single H atom inserted into amorphous Ti35Si22N43, mean over cells, at the highest saddle of the easiest endless path / r2SCAN (remark: a learned potential made the glass) / distance from H to the nearest host atom: 1.64 Å / coordination number of H: 3.3
gas-phase reaction Si(CH3)2(N(CH3)2)2 + Si(OH)(OSiH3)3 → Si(CH3)2(N(CH3)2)(OSi(OSiH3)3) + HN(CH3)2, second reactant: a molecular model of a lone silanol; surface modeled: silica / PBE0-D3(BJ)//ωB97X-D3(BJ) (remark: not checked against measurements; part of the path wasn't followed, so the barrier may be higher) / H(TS) − H(separated reactants) at 298 K on the singlet (S = 0) surface: 18.9 kJ/mol
CoF2 + Cl⁻ channel of DEA to gaseous CoF2Cl / r²SCAN-D4//ωB97X-D3(BJ) (remark: not checked against measurements) / thermochemical threshold Eth(0 K): -0.85 eV
melt-quenched amorphous InGaZnO4 (quench rate 270 K/ps), O atom (bonded to 2 In, 1 Ga and 1 Zn; 3.52 Å from the defect) at an O vacancy (charge 0; the missing O was bonded to 3 In and 1 Ga; nearest metals In at 1.5 Å, In at 2.1 Å, In at 2.4 Å, Ga at 2.8 Å and In at 3.7 Å) / r2SCAN (remark: not checked against measurements; a learned potential made the glass; with the core hole its sign may differ) / O 1s XPS binding energy shift (initial-state approximation) referenced to the mean of all O sites in the defect-free film: -0.52 eV / initial-state chemical shift of the O 1s XPS binding energy from the same atom's defect-free value: 0.04 eV
h-boron nitride, F(N) defect / r²SCAN+rVV10 with HSE06 band edges (remark: an unsure finite-size correction; such peaks were too low in GaN) / PL peak position for radiative electron capture by the +2 charge state: 1.97 eV
clean Cu(111), reaction Ru(tmm)(CO)3 → Ru(tmm)(CO)2* + CO* (Ru(tmm)(CO)3 = tricarbonyl(trimethylenemethane)ruthenium) at a full inhibitor layer of 1-octanethiol (bound by OctSH → C8H17S* + ½ H2; 6.1 per nm²), less one molecule per cell,, surface cell area 1.48 nm², p = 10 Pa / transition-state theory on r²SCAN+rVV10 (remark: not checked against measurements; a higher saddle may lie on the way; an unconfirmed saddle; the inhibitors move aside, over an unknown barrier; with estimated vibrations) / log₁₀ of the Arrhenius prefactor for the surface reaction starting from the adsorbed state, in s⁻¹, at 250 °C: 13.0 / log10[k(250 °C)/s⁻¹] for the adsorbed precursor state reacting: -15.2
a free-standing (110) film of 10 cation layers cut from rock salt (Fm-3m) MgO, 2×2 cell, with 1 NH3 taken up on each face per 50 Å² cell / LDA on r²SCAN+rVV10 geometries (remark: not checked against measurements) / E_surf (mean of both faces, relative to the crystal and free NH3 at 0 K): 1.86 J/m2 / energy relative to the bulk rock salt (Fm-3m) phase and free NH3 at 0 K: 287.3 meV per cation / mean NH3 uptake energy per molecule, relative to the adsorbate-free film (negative if downhill): -2.146 eV
freestanding (110)-oriented tetragonal HfO2 (P42/nmc) thin film with a thickness of 6 cation layers, indices referred to a 3.6 × 3.6 × 5.2 Å cell, in-plane lattice parameters optimized, as-cut areas used, clean surfaces, symmetry-constrained / PBEsol on r²SCAN+rVV10 geometries (remark: not checked against measurements; keeps its phase only while its symmetry is held) / E_surf (mean of both faces): 1.83 J/m2 / energy with respect to the bulk monoclinic (P21/c) phase: 629.7 meV per cation / magnitude of the vacuum-level offset between the two faces: 0.00 eV